Calculated properties

With DFT (LDA), we obtain for N incorporated on the C sublattice (N(C)) (site 2 of 2) in ditungsten carbide (W₂C) (P3̄1m) (site fraction 1/9) (remark: doubtful: it includes the strain energy of another functional's geometry) a substitution energy of -1.03 eV.
Calculations on In substituting for Ti (site 1 of 2) in HfTi3O8 (C222) (1 in 9) with DFT-PBE (remark: doubtful: it includes the strain energy of another functional's geometry) yield a substitution energy of 6.95 eV.
With DFT-PBE, we obtain for Ga substituting for Si in WGeSi (I4mm) (1 in 9) a substitution energy of 0.31 eV.
Calculations on Te incorporated on the Bi sublattice (Te(Bi)) in Bi₂Mg₂Ba (P3̄m1) (site fraction 1/12) with PET-OMAD-S (machine-learned potential) yield a substitution energy of -1.00 eV.
With DFT (LDA), we obtain for Si incorporated on the P sublattice (Si(P)) in palladium thiophosphate (Pd₃P₂S₈) (P3̄m1) (site fraction 1/4) (remark: doubtful: it includes the strain energy of another functional's geometry) a substitution energy of -0.19 eV.
With MACE-MPA-0 (machine-learned potential), we obtain for Cu incorporated on the Ni sublattice (Cu(Ni)) in NiCoSi₄ (P4/mmm) (site fraction 1/4) a substitution energy of 1.96 eV.
With PET-MAD-S 1.6 (machine-learned potential), we obtain for Sb incorporated on the Sn sublattice (Sb(Sn)) in SnSiGe₂ (R3m) (site fraction 1/7) a substitution energy of 0.33 eV.
With DFT-PBE, we obtain for Nb incorporated on the W sublattice (Nb(W)) in WSBr (F4̄3m) (site fraction 1/8) a substitution energy of -1.24 eV.